Calculated properties

crystal, space group, system, theory, remark, E_surf [J/m²]
Ba₂In₂Bi₂P, No. 12, "(010)-oriented surface, 8.6 Å thick layer", PET-OMAD-S (machine-learned potential), -, 0.46
In₅N₂As₂Sb, No. 8, "(010)-oriented surface, 4.0 Å thick layer", DFT-PBEsol, -, 0.39
SrAgBi, No. 186, "(112̄0)-oriented surface, 9.8 Å thick layer", HISS, doubtful: it includes the strain energy of another functional's geometry, 0.64
InAl3As3Sb, Cm, "(010) surface, 10.4 Å film", vdW-DF-cx, doubtful: it includes the strain energy of another functional's geometry, 0.76
YRu₄P₂, No. 136, "(001)-oriented surface, 9.4 Å thick layer", DFT (LDA), doubtful: it includes the strain energy of another functional's geometry, 2.67
Mg₂HgZn₂Se₅, No. 160, "(112̄0)-oriented surface, 4.1 Å thick layer", PET-OMat-S (machine-learned potential), -, 0.22
Mg2Zn3Se5, I-4m2, "(100) surface, 8.1 Å film", DFT-PBEsol, -, 0.43
In₂AlAs₂Sb, No. 119, "(100)-oriented surface, 6.5 Å thick layer", DFT-HSE06, -, 0.58
MoSi2-type OsAl₂, -, "(110)-oriented surface, 8.9 Å thick layer", HSE12, doubtful: it includes the strain energy of another functional's geometry, 2.49
KNaCu₂Te₂, No. 164, "(112̄0)-oriented surface, 8.8 Å thick layer", DFT-r2SCAN, -, 0.43
MgS, No. 136, "(101)-oriented surface, 10.5 Å thick layer", DFT-r2SCAN, -, 0.69
TiRu₃RhAl₃, No. 99, "(110)-oriented surface, 4.2 Å thick layer", DFT-PBEsol, -, 2.56
TiRuIrAl, No. 216, "(110)-oriented surface, 6.4 Å thick layer", DFT-r2SCAN, -, 2.79
Pt₄NiAg, No. 123, "(101)-oriented surface, 10.7 Å thick layer", MACE-MPA-0 (machine-learned potential), -, 1.73
BaIn₂Te₄, No. 97, "(100)-oriented surface, 4.2 Å thick layer", DFT (LDA), doubtful: it includes the strain energy of another functional's geometry, 0.29
Pt₂CuIn₄, No. 166, "(112̄0)-oriented surface, 8.6 Å thick layer", DFT-PBEsol, -, 0.98
LiCaGaN2, P21/c, "(010) surface, 6.9 Å film", DFT-PBEsol, -, 1.36
Y3Te2S2, C2/m, "(001) surface, 14.4 Å film", PET-OMat-S (machine-learned potential), -, 0.29
TlI₃, No. 62, "(010)-oriented surface, 9.3 Å thick layer", DFT-PBEsol, -, 0.07
InAl4P4As, R3m, "(11-20) surface, 7.9 Å film", PBEsol+D3(BJ), doubtful: it includes the strain energy of another functional's geometry, 1.13
Ti₂Ni, No. 139, "(100)-oriented surface, 13.4 Å thick layer", DFT-HSE06, doubtful: it includes the strain energy of another functional's geometry, 2.32
Cr₈Ru₅, No. 166, "(101̄1)-oriented surface, 11.8 Å thick layer", DFT-PBEsol, -, 3.25
Mg₂Sc₂MnS₆, No. 12, "(110)-oriented surface, 10.4 Å thick layer", DFT-r2SCAN, -, 0.81
Y₂ScZn, No. 99, "(110)-oriented surface, 9.7 Å thick layer", WC, doubtful: it includes the strain energy of another functional's geometry, 1.24